DFT results

crystal & symmetry & case & method & result \\
\hline
cubic BaTiO3 & Pm-3m & +1.12% shear strain between [001] and [110] & GGA-PBE & average nearest-neighbor distance ⟨dNN⟩ 2.172 Å; smallest first-neighbour distance of titanium 2.008 Å; longest center-to-vertex distance in the Ti coordination polyhedron 2.008 Å \\
trigonal CrTi4NbN6 & P-3m1 & +1% uniaxial strain along [0001] & LDA & net magnetic moment μ 0.2 Bohr magnetons per atom \\
tetragonal ScInSe3 & I-4m2 & -1.5% biaxial strain in the (001) plane & PET-OMAD-S (machine-learned potential) & volume 25 A^3/atom \\
cubic ZnTiAg2 & Fm-3m & - & r²SCAN+SOC & formation energy per atom 0.0 eV/atom \\